KLiNb2O6 (space group R3) was studied in r²SCAN (remark: doubtful: the cell and its end members may not have kept one structure), where its mixing energy relative to LiNbO3 and KNbO3 in the R3c structure equals 57.15 meV/atom.